Calculated properties

Compound, Symmetry, Case, Functional, Remark, Result
cubic Li2PdGa, F-43m, -, AM05, -, electronic density of states near the Fermi level (within about 0.2 eV) 0.358 states/eV per atom; average band velocity magnitude at EF 8.615 10⁵ m/s
R8 Si, R-3, -1% biaxial strain in the (0001) plane, spline MEAM (force field), doubtful: this method may have relaxed the cell to another structure than the given one, minimum optical phonon frequency ω_min at the Γ point (imaginary modes negative) 264.0 1/cm
trigonal ScYGaN3, P3m1, with the lattice vectors of ScInGaN3, PW91, -, calculated band gap 0.7 eV
orthorhombic SnSi3O8, Immm, -, PBEsol, -, directionally averaged hole effective mass (harmonic mean) 1.362 m₀; G_VRH 148.8 GPa; E_Hill 373.8 GPa; Poisson's ratio (Hill) 0.256; longitudinal sound velocity vl (polycrystalline) 9.402 km s⁻¹
tetragonal ScSbO4, I-4, -, SevenNet-l3i5 (machine-learned potential), -, formation energy per atom -2.1 eV per atom
tetragonal ZrCuInBi, P4/nmm, (001) plane strained biaxially by +2%, PBE, -, length of lattice vector a 4.256 Å; c-axis lattice parameter 9.604 Å; D_calc 9.135 g/cm^3; mean nearest-neighbour distance 2.914 Å; shortest center-to-vertex distance in the Bi coordination polyhedron 2.790 Å; maximum first-shell bond length around bismuth 3.069 Å
hexagonal TaWTe4, P-6m2, -, LDA, -, average volume per atom 25 A^3/atom
monoclinic Sc3InAl2N6, C2, -3% axial strain in the [001] direction, rev-vdW-DF2, -, calculated band gap 1.1 eV